tetragonal Pt-Co-Cu-Al compound PtCo2CuAl4 (space group I4/mmm) by r²SCAN (remark: doubtful: the cell and its end members may not have kept one structure) → mixing energy relative to PtCu3Al4 and PtCo3Al4 in the Im-3m structure -10.30 meV atom⁻¹